First-principles data

formula & space group & functional & result \\
\hline
HfSn$_{2}$S$_{5}$Se & #8 & PET-MAD-S 1.6+D3(BJ) (machine-learned potential) & Hill shear modulus 22.27 GPa; E$_{VRH}$ 55.55 GPa; Voigt-Reuss-Hill Poisson ratio ν$_{VRH}$ 0.247 \\
Ag$_{8}$BC$_{3}$ & #221 & PET-OMAD-S (machine-learned potential) & Hill shear modulus 35.68 GPa; E$_{VRH}$ 98.45 GPa; maximum zone-centre phonon frequency ω$_{max}$ of the modelled cell 339.5 cm^-1; Voigt-Reuss-Hill Poisson ratio ν$_{VRH}$ 0.380; longitudinal sound velocity v$_{l}$ (polycrystalline) 4.522 km/s; shear sound speed (polycrystalline) 1.992 km/s \\